formula; symmetry; system; theory; ΔE relative to the C222 ordered structure (100% unlike pairs) [meV atom⁻¹]
HfZr2TiO8; C222; C222 order with 50% unlike pairs; SevenNet-0+D3(BJ) (machine-learned potential); 0.968